DFT results

## Hf1 Mg1 Zn1 (I4mm, No. 107)
DFT (PBEsol) results
B0: 78 GPa